First-principles data

| Formula | Space group | Theory | Compression modulus [GPa] |
|---|---|---|---|
| HfTiMo2Si8 | P2, no. 3 | SevenNet-0 (machine-learned potential) | 176 |
| TaRhPdZn | I-4m2, no. 119 | PET-OMat-S (machine-learned potential) | 204 |
| Y4PtNi3 | I4/mmm, no. 139 | SevenNet-l3i5 (machine-learned potential) | 85 |
| FeCo2Ni | I4/mmm, no. 139 | PET-OMat-S (machine-learned potential) | 171 |